With HSE06 hybrid DFT, we obtain for Si substituting for Ga near the interface of Al₂O₃ on Al₀.₂₅Ga₀.₇₅N(0001) (distance from interface 1 3.4 Å, within Al₀.₂₅Ga₀.₇₅N, (0001) Ga-face in contact with Al₂O₃) (remark: one site in one model; shallow levels aren't counted) a charge state with the lowest formation energy at every Fermi level in the Al₀.₂₅Ga₀.₇₅N gap of 1 e.